Simulation summary

| Formula | Symmetry | Functional | Calculated band-gap energy [eV] |
|---|---|---|---|
| TaNbO5 | I4mm | HSE06@PBE | 3.17 |